Calculated properties

Formula	Symmetry	System	Functional	Result
Al2InP3	P3m1	at the lattice parameters of InAl2As3	HSE06 hybrid DFT	computed smallest direct gap 2.084 eV
HfSiC2	P6_3mc	-1.5% uniaxial deformation along [11-20]	HSE06@PBE	computed band gap 1.7 eV
AlBN2	P-4m2	(001) biaxial strain, ε = -3.6%	DFT (PBEsol)	mean electron mass 0.50 electron masses
WNbTa2O8	Imm2	(001) biaxial strain, ε = -0.8%	PET-MAD-S 1.6 (machine-learned potential)	energy relative to the unstrained cell 1.886 meV/atom; mean in-plane stress, positive in tension -3.276 GPa